Compound & Symmetry & Case & Functional & Remark & Result \\
\hline
In3Rh & Pnma, orthorhombic & - & DFT (PBEsol) & - & density of states N(E) averaged over approximately EF ± 0.4 eV 0.415 states/eV per atom; ΔE (vs. P42/mnm phase) 12.65 meV/atom \\
zircon-type scandium phosphate & I41/amd, tetragonal & +2.4% uniaxial strain along [100], other dimensions held & hybrid DFT (HSE06) & - & computed smallest direct gap 6.845 eV \\
Ti2Ta2N3 & I4/mmm & - & SOGGA & - & enthalpy of formation -1.5 eV/atom \\
Au3Pd4V & Fmmm, orthorhombic & - & DFT (r2SCAN) & - & volume per atom 16 A^3/atom \\
bcc molybdenum & - & +2.4% uniaxial strain along [001] & r2SCAN+rVV10 & doubtful & energy difference ΔE with respect to the unstrained lattice 11.81 meV/atom \\
rhombohedral perovskite lanthanum gallate & - & - & HSE06+BSE & - & BSE refractive index at 589 nm 2.180 \\
LiZn2SbSe4 & I-42m & - & DFT (LDA) & - & computed band gap 0.8 eV \\
AlInCu2SSe3 & P1, triclinic & - & DFT (PBEsol) & - & enthalpy of formation -0.5 eV/atom \\